Simulation summary

Formula; Space group; System; Functional; Remark; Result
ferroelectric orthorhombic ZrO2; -; +2.25% uniaxial strain along [001], other dimensions held; PBE; -; "strain energy 6.347 meV per atom; σ (uniaxial, tension positive) 7.898 GPa"
Rb2CaHfSe4; C2/m; +1.2% uniaxial strain along [100]; PBEsol; -; "strain energy 0.695 meV per atom; σ (uniaxial, tension positive) 0.690 GPa"
PbSi7C8; R3m; -0.5% biaxial strain in the (0001) plane; PET-OMat-S (machine-learned potential); -; "strain energy 0.870 meV per atom; mean in-plane normal stress in the tension-positive convention -2.438 GPa"
Zn2SSe; P3m1; +1% biaxial strain in the (0001) plane; MACE-MPA-0 (machine-learned potential); -; "strain energy 1.747 meV per atom; mean in-plane normal stress in the tension-positive convention 1.254 GPa"
MgZn4O5; Cm; -1.2% biaxial strain in the (100) plane; rigid-ion Morse (force field); -; "strain energy 1.811 meV per atom; mean in-plane normal stress in the tension-positive convention -2.054 GPa"
CuAu-ordered Ga2AsSb; P-4m2; +0.5% uniaxial strain along [001]; PBEsol; -; "strain energy 0.135 meV per atom; σ (uniaxial, tension positive) 0.338 GPa"
NaLaTi2O6; I-42m; +1.2% biaxial strain in the (001) plane; PBEsol; -; "strain energy 3.067 meV per atom; mean in-plane normal stress in the tension-positive convention 3.754 GPa"
BaSrTi2O6; Fm-3m; -2.4% biaxial strain in the (001) plane; PBEsol; -; "strain energy 17.81 meV per atom; mean in-plane normal stress in the tension-positive convention -10.11 GPa"
Y2CdP2Br2; R3m; +0.75% biaxial strain in the (0001) plane; r²SCAN; -; "strain energy 0.831 meV per atom; mean in-plane normal stress in the tension-positive convention 0.671 GPa"
Ga4Al2P5As; Cm; -2% biaxial strain in the (001) plane; PET-MAD-S 1.6 (machine-learned potential); -; "strain energy 8.358 meV per atom; mean in-plane normal stress in the tension-positive convention -3.263 GPa"
ZnS; P3m1; -1.2% biaxial strain in the (0001) plane; PBE; -; "strain energy 2.994 meV per atom; mean in-plane normal stress in the tension-positive convention -1.805 GPa"
Y2RhZn; P4/mmm; -1.5% biaxial strain in the (001) plane; MACE-MPA-0 (machine-learned potential); -; "strain energy 3.719 meV per atom; mean in-plane normal stress in the tension-positive convention -1.793 GPa"
CsTlAs2F12; P-1; -3.6% biaxial strain in the (001) plane, other dimensions held; PET-MAD-S 1.6 (machine-learned potential); -; "strain energy 6.225 meV per atom; mean in-plane normal stress in the tension-positive convention -1.927 GPa"
Sn3SiO8; Cmmm; +1% uniaxial strain along [001]; rigid-ion Morse (force field); -; "strain energy 1.268 meV per atom; σ (uniaxial, tension positive) 3.678 GPa"
SrCuSb; P63/mmc; +2% uniaxial strain along [0001], other dimensions held; revPBE; -; "strain energy 2.155 meV per atom; σ (uniaxial, tension positive) 1.171 GPa"
wurtzite AlSb; -; -1.5% uniaxial strain along [0001]; r²SCAN; -; "strain energy 2.337 meV per atom; σ (uniaxial, tension positive) -1.674 GPa"
luzonite-type Ga3AlAs4; -; +1.2% biaxial strain in the (001) plane; PET-OMAD-S (machine-learned potential); -; "strain energy 1.990 meV per atom; mean in-plane normal stress in the tension-positive convention 1.148 GPa"
SnSi3; R3m; +3% uniaxial strain along [0001]; PBEsol0; doubtful: it includes the strain energy of another functional's geometry; strain energy 10.90 meV per atom
ScIn2GaN4; Cm; -0.5% biaxial strain in the (001) plane; LDA; -; "strain energy 0.504 meV per atom; mean in-plane normal stress in the tension-positive convention -1.177 GPa"
CsRbCl2; P-3m1; +3% biaxial strain in the (0001) plane, other dimensions held; MACE-MPA-0 (machine-learned potential); -; "strain energy 4.270 meV per atom; mean in-plane normal stress in the tension-positive convention 0.541 GPa"
MgZnSn2O6; R3; +3% biaxial strain in the (11-20) plane, other dimensions held; PBE; -; "strain energy 17.97 meV per atom; mean in-plane normal stress in the tension-positive convention 7.752 GPa"
WMo; Cmme; +1.6% biaxial strain in the (001) plane, other dimensions held; EAM (force field); -; "strain energy 16.13 meV per atom; mean in-plane normal stress in the tension-positive convention 9.806 GPa"
SnSiGe2; R3m; -1% biaxial strain in the (10-10) plane; PET-OMAD-S (machine-learned potential); -; "strain energy 1.692 meV per atom; mean in-plane normal stress in the tension-positive convention -1.123 GPa"
tetragonal BaTiO3; P4mm; -1.2% biaxial strain in the (001) plane; RPBE; -; "strain energy 2.418 meV per atom; mean in-plane normal stress in the tension-positive convention -2.199 GPa"